Computed values

At the rev-vdW-DF2 level, ZrNb2Te6 in C2/m shows a volume of 27.1 Å³ per atom.
According to r2SCAN, La$_3$Mg$_2$Pd$_3$In in Amm2 has a volume of 24.1 Å³ per atom.
At the r2SCAN level, K$_{24}$Ag$_7$BiF$_{48}$ in P-1 shows a volume of 16.7 Å³ per atom.
At the r2SCAN level, Rb$_2$MgGeTe$_4$ in I-42m shows a volume of 35.9 Å³ per atom.